Computed values

According to r²SCAN+rVV10//rev-vdW-DF2, CH2CHC dissociation into CH2 and CHC on the Si-terminated (011) surface of PtSi (lattice axes b < a < c) (remark: not checked against measurements) has a ΔE_rxn (species adsorbed separately) of 0.75 eV.
According to PBEsol + transition-state theory with r²SCAN vibrations, Al3Ta in I4/mmm (0.2 at% Al above stoichiometry, D0_22 (tI8) polymorph) (remark: the same calculation in r2SCAN missed its lab check on diffusion in compounds; a lower path may exist) has an activation energy for net-transport (non-tracer) diffusion of Ta along the c axis at 300 °C of 5.35 eV, a log₁₀ of the c-axis Ta diffusivity for net mass transport (not the tracer diffusivity) in cm²/s at 100 °C of -72.4, a log₁₀ of the c-axis Ta diffusivity for net mass transport (not the tracer diffusivity) in cm²/s at 300 °C of -47.1 and a log₁₀ of the c-axis Ta diffusivity for net mass transport (not the tracer diffusivity) in cm²/s at 400 °C of -40.1.
At the RPBE level, HF/IrO2(110), clean surface (coverage 0.83 per nm², reacted: split into F (on Ir) and H (on O), 1 F-H bond opened) (remark: the same calculation in r2SCAN+rVV10 missed its lab check; the thin slab distorts) shows an energy change on reactive adsorption of the gas-phase molecule (negative if exothermic) of -1.65 eV.
According to RPBE//r²SCAN+rVV10, the ligand transfer O* + NbF5 → O-NbF4* + F*, which hands F to a top Al atom (originally bonded to 3 O) on bare a-Al2O3 (simulation cell with a 1.11 nm² cross-section parallel to the surface) (remark: not checked against measurements; a ligand has nearly transferred in the adsorbed state; one patch of a glass that a learned potential made; other bonds change too) has an initial-state adsorption energy E_ads (negative values indicate binding) of -1.72 eV.